Simulation summary

Q: What does HSE06 on r2SCAN geometries give for an O atom (bonded to 1 In and 2 Ga at 1.85 to 2.17 Å) in amorphous InGaZnO4 of low density (5.24 g/cm³) (defect-free, quenched sample 5) (remark: such values missed their lab check; a learned potential made the glass)?
A: The ¹⁷O NMR quadrupolar coupling parameter C_Q is 4.22 MHz.